First-principles data

LiScI₄ in P2/m, monoclinic by optB88-vdW → frequency of the highest optical mode at Γ in the computed cell 293.2 cm^-1
SnSi11 in P3m1 by DFT-PBEsol → Debye temperature Θ_D from the average sound velocity 504.8 K
LiAuGe2 in P-6m2 by HSEsol → volume 32.8 Å^3/atom
TiW3Si8 in Pmmm by DFT-PBEsol → bulk modulus B 209 GPa
PbLa₂TiO₆ in P2₁/c, monoclinic by SevenNet-l3i5 (machine-learned potential) (remark: without LO-TO splitting) → ω_max(Γ) 602 cm^-1
SiBiSe3 in P-31m by optPBE-vdW → ΔH_f -0.42 eV/atom
TiCr₅ in C2/m, monoclinic, biaxially strained by -0.8% in the (010) plane by MACE-MPA-0 (machine-learned potential) → volume 12.3 Å^3/atom
Ba2SrTeS2 in Cm by DFT-PBEsol → volume 33.1 Å^3/atom
Cd2Sn2As2BiSb in C2, +2.4% uniaxial strain along [100], other dimensions held by DFT-r2SCAN (remark: without LO-TO splitting) → ω_max(Γ) 195 cm^-1
Ba3CaTe4 in Cmmm, -1% biaxial strain in the (001) plane by r2SCAN0 → computed lowest direct band-gap energy E_dir 3.107 eV
MgZrPdAl in F-43m, cubic by MS2 → ΔH_f -0.48 eV/atom
InS in Fm-3m, cubic by DFT (LDA) (remark: doubtful: it includes the strain energy of another functional's geometry) → energy difference ΔE with respect to the R-3m phase 55.73 meV/atom
ordered Hf₀.₅Zr₁.₅Ag in P4mm, tetragonal by DFT-HSE06 (remark: without LO-TO splitting) → ω_max(Γ) 212 cm^-1
Pt₂Pd₂Zn in Immm, orthorhombic by HSE12 → volume 14.7 Å^3/atom
Ti6In2O in Fm-3m by MS2 → volume 15.9 Å^3/atom
Pd₃PtGeSi₃ in P4mm, tetragonal by PET-MAD-S 1.6 (machine-learned potential) (remark: without LO-TO splitting) → ω_max(Γ) 312 cm^-1
BeCd₄Te₅ in I-4, tetragonal, under an applied pressure of 2 GPa by WC → computed lowest direct band-gap energy E_dir 1.215 eV
KLaTl₂I₆ in R3, rhombohedral by DFT-PBEsol → C13 9.42 GPa, C33 10.99 GPa, C44 3.60 GPa, Hill-averaged Poisson ratio 0.400, polycrystalline longitudinal sound velocity 1.752 km/s, speed of sound (shear waves, polycrystal) 0.714 km/s
Ta₄RhCu in Cmmm, orthorhombic by DFT-HSE06 → volume 16.5 Å^3/atom
Nd₃SrN in Pm-3m, cubic by DFT-HSE06 → mean density of states in a window of roughly ±0.2 eV centred on E_F 0.672 states/eV per atom, spin polarization around the Fermi energy 3.74 %, highest spin moment of any atom 3.144 μB
SnSi4 in C2/m by SCAN (remark: doubtful: it includes the strain energy of another functional's geometry) → ΔH_f 0.10 eV/atom
ScRuCo₂C in P4/mmm, tetragonal, biaxially strained by -1% in the (001) plane by DFT-HSE06 → computed bandgap 0.00 eV
B2 NiMn by AM05 (remark: without LO-TO splitting) → ω_max(Γ) 259 cm^-1
ZrSnPtS₆ in P3m1, trigonal, shear strain of +1.5% between the [11-20] and [1-100] directions by rVV10 → lowest optical phonon frequency at Γ (imaginary shown as negative) 25.62 cm^-1
β-SeO₂, biaxially strained by +0.8% in the (001) plane by HSE06+D3(BJ) → computed bandgap 5.23 eV
NaLi₂BrI₂ in I4/mmm, tetragonal by DFT-PBEsol → ε(0) 15.7
cubic MnZrF₆ in Fm-3m, cubic, biaxially strained by -0.5% in the (001) plane by DFT-r2SCAN (remark: without LO-TO splitting) → ω_max(Γ) 647 cm^-1
ZnScS₂ in R-3m, rhombohedral by DFT-PBEsol (remark: without LO-TO splitting) → ω_max(Γ) 311 cm^-1
Nb2V2CN3 in P3m1 by PET-MAD-S 1.6 (machine-learned potential) → ΔH_f -0.97 eV/atom
MgCdS2 in R3m, +1% uniaxial strain along [0001] by PET-OMat-S+D3(BJ) (machine-learned potential) → volume 23.8 Å^3/atom
AgAlTe2 in P-4m2 by PET-OMat-S (machine-learned potential) (remark: without LO-TO splitting) → ω_max(Γ) 328 cm^-1
GaAl3As2Sb2 in P3m1, +1.12% shear strain between [0001] and [11-20] by DFT-r2SCAN → average distance from each atom to its closest neighbor 2.521 Å, shortest bond length from Al to its first coordination sphere 2.472 Å, longest Al bond length in the first coordination shell 2.669 Å